crystal; space group; functional; remark; highest optical phonon frequency at Γ [cm^-1]
C14 FeBe2; -; r2SCAN meta-GGA; without LO-TO splitting; 891
NdY3S6; P21/m; r2SCAN meta-GGA; without LO-TO splitting; 349
Li2Cr2O7·2H2O; C2/c; r2SCAN meta-GGA; without LO-TO splitting; 3551
Ba3SrSn2O6; P-3m1; r2SCAN meta-GGA; "has imaginary modes; without LO-TO splitting"; 681